First-principles data

| Formula | Symmetry | Theory | Heat of formation [eV atom⁻¹] |
|---|---|---|---|
| ordered Rb0.75K0.25I2 | Cm, monoclinic | PET-OMAD-S (machine-learned potential) | -1.16 |